DFT results

r2SCAN gives Cd2YPt (space group Cmcm) a theoretical density of 9.722 g cm⁻³, a mean nearest-neighbour (NN) spacing of 2.844 Å, a lattice constant a of 4.141 Å, a unit-cell edge length b of 9.854 Å, a lattice parameter c of 8.521 Å and a ⟨dNN⟩ (Y site, 13-fold coordination) of 3.259 Å.